compound; system; functional; remark; result
gaseous SiH3(iBu); name: isobutylsilane; binary-encounter-Bethe (BEB) theory on Hartree-Fock orbitals with an ωB97M-V threshold; not checked against measurements; "total electron-impact ionization cross section Q_ion(100 eV) 14.3 Å²; total electron-impact ionization cross section Q_ion(200 eV) 11.1 Å²; total electron-impact ionization cross section Q_ion(500 eV) 6.40 Å²; total electron-impact ionization cross section Q_ion(1000 eV) 3.85 Å²"
Si vacancy near the interface of SiO2 on 4H-SiC(11-20); at a depth of 3.8 Å in the 4H-SiC from interface 2, site bound to 4 C; r²SCAN; "one site in one model; one charge is only metastable; the same calculation in HSE06 missed its lab check"; -3/-4 trap level above the valence band edge of 4H-SiC 2.98 eV